Calculated properties

crystal, space group, system, functional, remark, result
PdSbZr(001) surface, Pnma, 4.0 Å film, mBEEF, -, electron work function 3.95 eV
FeMnO7Sr3, I4mm, -, PBEsol+DMFT, -, largest long-lived d-shell local moment in the paramagnetic state 3.513 μ_B; max. instantaneous d moment 3.703 μ_B
Al6InSb7, R3m, "Sb-site Si (site 2 of 7), 14.3% Si", MS-B86bl, -, calculated widest DOS gap near the Fermi level EF 0.876 eV; calculated electronic gap between occupied and empty levels 0.000 eV
OV, P4/nmm, -, r²SCAN-L, -, D(E) averaged from about 0.2 eV below to about 0.2 eV above EF 0.718 states/eV per atom; average Fermi velocity 3.559 10⁵ m/s
TaPt3Se8, P-3m1, "Cl substituting for Se (site 2 of 4), 1 in 24", rVV10, -, substitutional energy 0.02 eV
AlPtRh2, I-4m2, -, r²SCAN, -, D(E) averaged from about 0.4 eV below to about 0.4 eV above EF 0.969 states/eV per atom
AsC2SbTa4, P-6m2, "As-site Al, 1 in 4", PBEsol, -, substitutional energy 1.47 eV
ordered Hg0.2Zn0.8S0.2Te0.8, Cm, "neutral Zn monovacancy (next to 1 S), 30-atom cell, from the pure elements", r²SCAN, doubtful, ΔEf 2.74 eV